DFT results

Task: estimate the r²SCAN+D3(BJ) result for In$_2$Sb$_2$Se$_3$Te$_3$ in P1, #1 (remark: doubtful: it includes the strain energy of another functional's geometry).
Answer: formation enthalpy -0.34 eV per atom

Q: What does r²SCAN+D3(BJ) give for Sc3Cu7Zn2 in R-3m (remark: doubtful: it includes the strain energy of another functional's geometry)?
A: The formation enthalpy is -0.24 eV per atom.